BaPtAuBiSb (P21/m), (100) surface, 9.8 Å film by LDA => calculated band gap 0.0 eV
HfZr5In6 (Immm) by PBEsol => density of states N(E) averaged over approximately EF ± 0.4 eV 0.676 states/eV per atom
HfSn2S2Te3Se (Cm) by r²SCAN+D3(BJ) (remark: doubtful: it includes the strain energy of another functional's geometry) => formation energy per atom -0.7 eV per atom
RhPtNi2 (P4mm), (110) surface, 3.8 Å film by PBEsol+SOC => density of states N(E) averaged over approximately EF ± 0.2 eV 2.080 states/eV per atom, highest spin magnetic moment among all atomic sites 0.696 Bohr magnetons, maximum absolute local orbital moment 0.058 Bohr magnetons
K2PbSeTe (P21/m), (010) surface, 11.3 Å film by HSE06 => ionisation energy 4.3 eV
Zr2NiPt (Pmc21) by PBEsol => density of states N(E) averaged over approximately EF ± 0.4 eV 0.827 states/eV per atom, VRH shear modulus G 41.50 GPa, Hill Young's modulus EH 114.8 GPa, highest zone-center phonon frequency of the computed cell 212.4 cm^-1, Poisson's ratio from the Hill-averaged bulk and shear moduli 0.384, longitudinal wave speed cL in a polycrystal 4.611 km/s
SrCu3 (R-3m) by vdW-DF-cx => volume 20 Å³/atom
Cr12CoRu3 (Fm-3) by r2SCAN => density of states N(E) averaged over approximately EF ± 0.4 eV 1.213 states/eV per atom, mixing enthalpy with respect to Pm-3n Cr3Ru and Pm-3n Cr3Co 11.77 meV per atom
Hf3NiGe2 (Pnma) by r2SCAN => volume 18 Å³/atom
ZnCd3Ge2Pb2As8 (C2) by PET-MAD-S 1.6 (machine-learned potential) => polycrystalline transverse sound velocity 2.042 km/s, Debye temperature derived from elastic moduli 227.3 K
Mg2CuNiGe2, (010) film, about 12 Å thick ({001} on the underlying tetragonal axes) by HSE06 => calculated band gap 0.0 eV
Ti3ZnCN (P-3m1), boron substituting for carbon (B_C), 1 in 8 by SevenNet-0 (machine-learned potential) => substitution energy 1.2 eV
YPtZnAl2 (I4mm) by r²SCAN+SOC => volume 18 Å³/atom
AgZnGaS3(010) surface (Cm), 3.8 Å film by PBEsol => surface energy per unit area 0.4 J/m^2
Hf2CN4 (P-3m1) by PBEsol => compression modulus 177 GPa
TiWB2(010) surface (Pmc21), 4.5 Å film by HSE06 (remark: doubtful: it includes the strain energy of another functional's geometry) => surface energy per unit area 4.2 J/m^2
L12 VPd3 by SevenNet-l3i5 (machine-learned potential) => formation energy per atom -0.2 eV per atom
scandium(III) bromide (ScBr3), selenium substituting for bromine (Se_Br) in a sheet, 4.17% Se by HSE06 => ionisation energy 7.6 eV
BaZnAl3 (I4mm) by mTASK => density of states N(E) averaged over approximately EF ± 0.4 eV 0.292 states/eV per atom
Ba2Cu2SSe2 (C2/m), magnesium substituting for copper (Mg_Cu), 1 in 8 by r²SCAN+rVV10 => calculated largest eigenvalue gap in the neighborhood of the Fermi level 1.266 eV, calculated gap between the highest occupied and lowest unoccupied levels 0.000 eV
orpiment (As2S3) (P21/c), Cd substituting for As (site 2 of 2), 1 in 16 by r²SCAN+D3(BJ)-ATM => net spin magnetization integrated over the cell 1 Bohr magnetons, highest spin magnetic moment among all atomic sites 0.270 Bohr magnetons
MgY3Sc3Se8 (R-3m), neutral hydrogen at an interstitial site (H_i), 30-atom cell, from the pure elements by r²SCAN+D3(BJ)-ATM => formation enthalpy 0.3 eV
tetragonal strontium tungsten oxide(101) surface, 9.8 Å film by HISS => calculated band gap 6.8 eV
CuInSn(101) surface (P42/mmc), 3.6 Å film by r2SCAN => calculated band gap 0.0 eV